At the SCAN+rVV10 level, GaLiC4N4 [P-43m] shows a conduction-band effective mass of 2.12 m0.